Computed values

cubic NiO (Fm-3m), Cu-for-Ni substitution, Cu doping level: 12.5%
functional: PBE
remark: not the ground state; doubtful
mean density of states in a window of roughly ±0.4 eV centred on E_F: 0.541 states/eV per atom
DOS spin polarization near E_F: 4.58 %
maximum local spin moment: 1.481 Bohr magnetons

RuCuAl4 (I422), neutral Ru-on-Cu antisite, 24-atom cell
functional: PBEsol
mean density of states in a window of roughly ±0.4 eV centred on E_F: 0.492 states/eV per atom

hexagonal Li6CuAl (P-6m2), Ag-for-Li substitution (site 1 of 2), Ag doping level: 16.7%
functional: vdW-DF-C09
mean density of states in a window of roughly ±0.4 eV centred on E_F: 0.339 states/eV per atom

SrHfRu2Si2 (P4mm), neutral Ru-on-Hf antisite, 24-atom cell
functional: PBEsol
mean density of states in a window of roughly ±0.4 eV centred on E_F: 0.650 states/eV per atom

Ca2CuO2Br2, neutral Br monovacancy in a sheet, simulation box of 28 atoms
functional: r2SCAN
remark: doubtful
mean density of states in a window of roughly ±0.4 eV centred on E_F: 0.087 states/eV per atom

monoclinic Nb3MoS4Se4 (Pm)
functional: PBE+D3(BJ)
remark: doubtful
mean density of states in a window of roughly ±0.4 eV centred on E_F: 0.576 states/eV per atom

tetragonal ZrTi3Nb2N6 (P4/mmm), C-for-N substitution (next to 6 Ti), C doping level: 8.33%
functional: PBEsol
mean density of states in a window of roughly ±0.4 eV centred on E_F: 0.429 states/eV per atom

CuS, sheet
functional: PBE
remark: doubtful: the average over energy may be far from the value at the Fermi level itself, and can even change the other way
mean density of states in a window of roughly ±0.4 eV centred on E_F: 0.398 states/eV per atom

tetragonal Li4Na2HgPb (P4/mmm), neutral Li-on-Hg antisite, simulation box of 32 atoms
functional: PBEsol
mean density of states in a window of roughly ±0.4 eV centred on E_F: 0.392 states/eV per atom

Hf2NbN3 (Immm), neutral N vacancy (site 1 of 2), 30-atom cell
functional: PBEsol
mean density of states in a window of roughly ±0.4 eV centred on E_F: 0.331 states/eV per atom

orthorhombic PtSi (Pnma)
functional: PBEsol
mean density of states in a window of roughly ±0.4 eV centred on E_F: 0.236 states/eV per atom

hexagonal Zr3O (P6_322), neutral C interstitial, simulation box of 24 atoms
functional: PBE
mean density of states in a window of roughly ±0.4 eV centred on E_F: 0.690 states/eV per atom

rhombohedral PbSnSe2Te (R3m), Br-for-Te substitution, 1 in every 7 substituted
functional: optB88-vdW
mean density of states in a window of roughly ±0.4 eV centred on E_F: 0.488 states/eV per atom

hexagonal NbB2, Ti-for-Nb substitution, 1 in every 8 substituted
functional: r2SCAN+D3(BJ)-ATM
mean density of states in a window of roughly ±0.4 eV centred on E_F: 0.305 states/eV per atom

trigonal ThRhAl (P31m), Pt-for-Rh substitution (next to 6 Al and 3 Th), 1 in every 9 substituted
functional: r2SCAN+SOC
mean density of states in a window of roughly ±0.4 eV centred on E_F: 0.574 states/eV per atom

orthorhombic Ag6ZnSi (Pmm2)
functional: PBE
mean density of states in a window of roughly ±0.4 eV centred on E_F: 0.280 states/eV per atom

rock salt TiN (Fm-3m), O-for-N substitution, O doping level: 12.5%
functional: PBE
mean density of states in a window of roughly ±0.4 eV centred on E_F: 0.393 states/eV per atom

face-centered cubic Ir, neutral N interstitial, simulation box of 27 atoms
functional: PBEsol
mean density of states in a window of roughly ±0.4 eV centred on E_F: 0.908 states/eV per atom

CdI2-type FeI2, Al-for-Fe substitution, 1 in every 8 substituted
functional: rev-vdW-DF2
mean density of states in a window of roughly ±0.4 eV centred on E_F: 0.903 states/eV per atom
DOS spin polarization near E_F: -11.72 %
total spin magnetic moment of the cell: 4.623 Bohr magnetons
maximum local spin moment: 3.330 Bohr magnetons

monoclinic Pt2SSe2Te (Cm)
functional: PBE
mean density of states in a window of roughly ±0.4 eV centred on E_F: 0.273 states/eV per atom

Sn2SiC (Pmn21)
functional: LDA
mean density of states in a window of roughly ±0.4 eV centred on E_F: 0.354 states/eV per atom

orthorhombic Nb8C3N3 (C222)
functional: SCAN
mean density of states in a window of roughly ±0.4 eV centred on E_F: 0.418 states/eV per atom

rhombohedral ordered Sn0.25Ge0.75 (R3m), B-for-Ge substitution (next to 1 Ge and 3 Sn), 1 in every 21 substituted
functional: PBEsol
mean density of states in a window of roughly ±0.4 eV centred on E_F: 0.125 states/eV per atom

theta-CuGa2 (P4/mmm), neutral Ga vacancy, 24-atom cell
functional: PBEsol
mean density of states in a window of roughly ±0.4 eV centred on E_F: 0.310 states/eV per atom

alpha-Ti (P6_3/mmc)
functional: LDA
mean density of states in a window of roughly ±0.4 eV centred on E_F: 1.392 states/eV per atom

cubic CaScPt4 (F-43m), neutral Pt-on-Sc antisite, simulation box of 24 atoms
functional: WC
mean density of states in a window of roughly ±0.4 eV centred on E_F: 0.661 states/eV per atom

rock salt SnSb (Fm-3m), In-for-Sb substitution, 1 in every 16 substituted
functional: r2SCAN
mean density of states in a window of roughly ±0.4 eV centred on E_F: 0.435 states/eV per atom

HfZrC2 (P4/mmm), neutral Zr-on-Hf antisite, 32-atom cell
functional: PBE
mean density of states in a window of roughly ±0.4 eV centred on E_F: 0.149 states/eV per atom

monoclinic WMoSe2Te2 (Pm)
functional: PBE
mean density of states in a window of roughly ±0.4 eV centred on E_F: 0.303 states/eV per atom

trigonal MnFeNi (P3m1), neutral Mn-on-Fe antisite, simulation box of 27 atoms
functional: PBEsol
mean density of states in a window of roughly ±0.4 eV centred on E_F: 1.368 states/eV per atom
DOS spin polarization near E_F: 0.01 %
maximum local spin moment: 0.217 Bohr magnetons

tetragonal Ti2CTe2 (I4/mmm), Sb-for-Te substitution, 1 in every 10 substituted
functional: r2SCAN+SOC
mean density of states in a window of roughly ±0.4 eV centred on E_F: 0.623 states/eV per atom

monoclinic SnNbVS6 (Cm), neutral S monovacancy (next to 2 Nb and 1 Sn), simulation box of 27 atoms
functional: LDA
mean density of states in a window of roughly ±0.4 eV centred on E_F: 0.504 states/eV per atom
DOS spin polarization near E_F: 5.65 %
total spin magnetic moment of the cell: 0.478 Bohr magnetons
maximum local spin moment: 0.363 Bohr magnetons